{"formula": "AlLa2O6Ru", "sg": "#123", "xc": "GGA-PBEsol", "formation energy per atom [eV per atom]": -2.76}
{"formula": "HfS3SeSn", "case": "2D form, uniaxial strain of +0.8% in the sheet plane, transverse to the shortest primitive vector", "xc": "GGA-PBE", "E_strain [meV/atom]": 0.365, "σ2D (uniaxial, tensile positive) [N/m]": 0.441}
{"formula": "F6Na2V", "sg": "#162", "xc": "BLYP", "remark": "doubtful: it includes the strain energy of another functional's geometry", "formation energy per atom [eV per atom]": -2.96}
{"formula": "PbSnZn2", "sg": "#6", "case": "+1% (001) biaxial strain", "xc": "GGA-PBE", "distance from Sn to its farthest first-shell neighbor [Å]": 3.122, "strain along the (001) plane normal [%]": -1.041}